Computed values

| compound | space group | system | theory | remark | result |
|---|---|---|---|---|---|
| MoTa₃ | No. 51 | - | WC | - | density of electronic states g(E) within roughly 0.2 eV on either side of the Fermi level 0.930 states/eV per atom |
| Ra2PdO3 | Immm | (010) surface, 8.2 Å film | r2SCAN | - | ⟨d_NN⟩ 2.256 Å; slab thickness d between the centres of the outermost atoms 6.710 Å; minimum nearest-neighbour distance 1.992 Å |
| GaPtGe | No. 216 | neutral Ge antisite on the Pt site (GePt), 24-atom cell, from the pure elements | SCAN+rVV10 | doubtful: it includes the strain energy of another functional's geometry | ΔE_f 2.3 eV |
| Au₄Nb(101) surface | No. 139 | 11.4 Å film | r2SCAN | - | density of electronic states g(E) within roughly 0.2 eV on either side of the Fermi level 0.517 states/eV per atom |
| AlZnLa | No. 12 | - | BLYP | doubtful: it includes the strain energy of another functional's geometry | formation energy from the elements -0.5 eV per atom |
| BiY₃Te₂ | No. 12 | - | PET-OMat-S (machine-learned potential) | - | bulk modulus K 57 GPa |
| ZnCoY₂ | No. 225 | neutral vacancy on the Y sublattice (VY), 32-atom cell, from the pure elements | PET-OMat-S (machine-learned potential) | - | ΔE_f 2.6 eV |
| InSbSe₂ | No. 166 | - | PBEsol | - | C44 40.97 GPa; Poisson's ratio from the Hill-averaged bulk and shear moduli 0.291; v_L (polycrystal) 3.490 km s⁻¹; transverse elastic wave velocity in the polycrystal 1.893 km s⁻¹; Debye temperature (elastic) 212.1 K |